r²SCAN gives the (10-10) surface of Cu11Al (P-62m) (11.4 Å film) an average nearest-neighbor distance of 2.478 angstrom, a height difference between the highest and lowest nuclei in the film of 10.01 angstrom and a minimum nearest-neighbour distance of 2.439 angstrom.